Calculations on Ag_W in the outermost atomic layer of W(100) with BEEF-vdW on rescaled rev-vdW-DF2 geometries (remark: the same calculation in rev-vdW-DF2 missed its lab check on pure metals) yield a substitutional energy of Ag at the W site (μ_Ag and μ_W from the pure solids) of -0.48 eV and an energy of segregation from the corresponding site 4.6 Å deep to this site (negative if favorable) of -3.25 eV.
With RPBE//rev-vdW-DF2, we obtain for MoOCl₄* dissociation into MoOCl₃* and Cl* on the Si-terminated (112) surface of tetragonal MoSi₂ with 12.1 preadsorbed O atoms per nm² (supercell area of 1.24 nm²) (remark: the surface itself rearranges; it may split as it lands; the layer has a lower arrangement that the search missed; may include a further rebuilding of the surface; the products may have a lower form, or attract; the top lies below the separated reactants or products) a reverse activation barrier from the separately adsorbed products of -0.24 eV.
Calculations on the reaction O-H* + HfCpCl3 → O-Hf(C5H5)Cl2* + HCl (HfCpCl3 = trichloro(cyclopentadienyl)hafnium) on model native oxide of Cu: Cu₂O(100), bridging OH coverage 5.6 per nm² (surface cell area 1.43 nm²) with r2SCAN+rVV10 yield a q_B(reacting H, TS) from Bader charge analysis of 0.57 e, a q_B(reacting Hf, TS) from Bader charge analysis of 2.38 e and a q_B(reacting Cl, TS) from Bader charge analysis of -0.69 e.
With PBEsol on r2SCAN geometries, we obtain for the I1 stacking fault on (0001) in AlN (P63mc) (remark: not checked against measurements) a fault energy per unit area of 97.0 mJ/m².
Calculations on tetragonal (P42/nmc) ZrO2 with Al on 3.12% of the cation sites, Gd on 3.12% of the cation sites and compensating vacancies on 1.56% of the O sites (stress-free, one quasi-random Zr30AlGdO63 cell) with HSE06 on r2SCAN+rVV10 geometries (remark: not checked against measurements; 4f levels left out) yield a top of the occupied states relative to that of the polar Pca2_1 phase, anion-aligned of -0.08 eV and an anion-aligned conduction band edge, with the polar Pca21 phase's conduction band edge as zero of 0.29 eV.
With r2SCAN-D4/SMD//B3LYP-D4 with 12 explicit outer waters, we obtain for the reaction [Al(H₂O)₆]³⁺ + C₃H₆NO₂⁻ ⇌ [Al(C₃H₇NO₂)(OH)(H₂O)₄]²⁺ + H₂O in aqueous solution (ligand, in any protonation state: L-alaninate) (remark: the same calculation in ωB97M-V/SMD missed its lab check; the method's mean absolute error on like measurements is 1.9 log units) a log stability constant (log₁₀ K) at 25 °C of 6.8.
Calculations on gaseous Ge(OH)(Me-amd)⁻ (doublet, rearranged, anion of: (N,N'-dimethylacetamidinato)(hydroxo)germanium) with ωB97X-D3(BJ) yield an interatomic distance d(Ge-O) of 1.882 Å and a shortest Ge–N interatomic distance of 2.000 Å.
With r2SCAN with half a core hole, we obtain for an O atom (neighbours Ga at 1.81 Å (which has 4 O), In at 2.11 Å (6 O), In at 2.16 Å (6 O)) in amorphous In-Ga oxide (In:Ga = 1:1) (defect-free, quenched sample 2, rearranged to a lower form, 1 eV broadening, energy scale calibrated to ZnO's measured peak) (remark: not checked against measurements; a learned potential made the glass) a X-ray absorption cross-section σ at O K-edge peak 1 of 3 of 1.18 Mb, a cross section at the 2nd of 3 maxima in the O K-edge NEXAFS of 0.93 Mb and a σ_peak (O K-edge XAS, peak 3 of 3) of 0.89 Mb.
Calculations on a Zn atom (bonded to 3 O and 1 H; to 4 O without the defect; 1.99 Å from the defect) at an O vacancy holding one H (charge +1; as H on metal; the missing O was bonded to 2 In and 2 Zn; nearest metals Zn at 2.0 Å, In at 2.2 Å, Zn at 2.2 Å, In at 2.3 Å and Ga at 3.7 Å) in amorphous In-Ga-Zn oxide (In:Ga:Zn = 5:1:6) with HSE06 on r2SCAN geometries (remark: such values missed their lab check; a learned potential made the glass; the sign means little, as η is near 1) yield a ⁶⁷Zn quadrupole coupling constant (C_Q) of -42.7 MHz.
Calculations on gaseous Nb(NEt2)2⁻ (triplet, anion of: bis(diethylamido)niobium) with B2GP-PLYP-D3(BJ)//ωB97X-D3(BJ) (remark: spin-contaminated) yield an electronic energy of the S = 2 state relative to the S = 1 state of 0.19 eV.
With r2SCAN on r2SCAN+rVV10 geometries, we obtain for a C atom (bonded to 3 H and C; one of 3 alike) of intact adsorbed GaEt3 on Ir(111)-(2×2)-O (θ = 1/4, fcc sites) (areal coverage of 0.98 per square nanometer) (remark: at best metastable, as a reacted form is lower) a Bader effective charge of carbon in the ground state of -0.04 e, a net Bader charge of the core-ionized carbon atom, core-hole charge included of -1.09 e and a core-hole-induced increase in the adsorbate's Bader electron count (overestimates CT) of 0.45.
Calculations on a H_O center in distorted-rutile NbO₂ (I4₁/a, tetragonal) (16f Wyckoff site, 3 Nb neighbours, mean distance 2.04 Å) with HSE (remark: may be too shallow; a charge may not be stable; this method missed its lab check on levels) yield a zero-phonon line for hole capture in charge state 0 of 1.13 eV, a Franck–Condon shift for hole capture at charge 0 of 0.56 eV, a mean phonon energy ħω for hole capture at q = 0 of 69 meV, a Huang–Rhys factor (lower bound) for hole capture in the 0 charge state of 8.1, a classical hole capture barrier from the configuration coordinate diagram (initial charge 0) of 0.14 eV and a free-to-bound emission peak (radiative hole capture, initial q = 0) of 0.57 eV.